First-principles data

monoclinic Ni4ZnAl (100) (C2/m), 3.8 Å thick layer by HISS => vacuum work function 4.10 eV